DFT results

| compound | space group | case | method | max. displacement of host atoms [angstrom] |
|---|---|---|---|---|
| ZnSiN2 (zinc silicon nitride) | P3m1 | neutral Si self-interstitial, 36-atom cell | GGA-PBE | 1.349 |
| Pb2ScNbO6 (PSN) | Amm2 | neutral missing O atom (next to 1 Nb), 30-atom cell | GGA-PBEsol | 0.655 |
| Zr3Ag | Pm-3m | neutral interstitial O, 32-atom cell | r²SCAN | 0.094 |
| SnTi2O6 | C2 | neutral interstitial H, 36-atom cell | GGA-PBEsol | 1.001 |
| In2GaAl2P5 | Cm | neutral Al interstitial, 30-atom cell | r²SCAN | 2.275 |
| Re2C | P63/mmc | neutral C self-interstitial, 24-atom cell | GGA-PBEsol | 0.093 |
| TiHfCN | R3m | neutral interstitial H, 28-atom cell | GGA-PBEsol | 0.124 |
| ScInSi2O7 | C2 | neutral In self-interstitial, 33-atom cell | GGA-PBEsol | 0.722 |
| LiCoAs | P4/nmm | neutral interstitial C, 24-atom cell | GGA-PBEsol | 0.930 |
| Au (gold) | - | neutral interstitial H, 27-atom cell | GGA-PBEsol | 0.093 |
| beta-NaFeO2-type magnesium silicon nitride | - | neutral missing N atom (site 2 of 2), 32-atom cell | GGA-PBEsol | 0.113 |
| ordered Rb0.5K0.5H | R-3m | neutral H self-interstitial, 28-atom cell | GGA-PBE | 1.141 |
| Ba3ZrTi2O9 | P-3m1 | neutral O self-interstitial, 30-atom cell | GGA-PBEsol | 0.333 |
| Si2CGe | P3m1 | neutral missing Si atom (site 4 of 6), 36-atom cell | GGA-PBEsol | 0.471 |
| cubic perovskite caesium cadmium fluoride | - | neutral interstitial Cu, 40-atom cell | r²SCAN | 0.435 |
| VIr3 | Pm-3m | neutral O interstitial, 32-atom cell | r²SCAN | 0.193 |